orthorhombic Ta₂O₅ (tantala) (Pmmn), (010) facet, 13.0 Å slab | HSE06@PBE | electron affinity (EA): 4.02 eV [lab value: Ta2O5 (phase not stated): electron affinity 3.2 eV]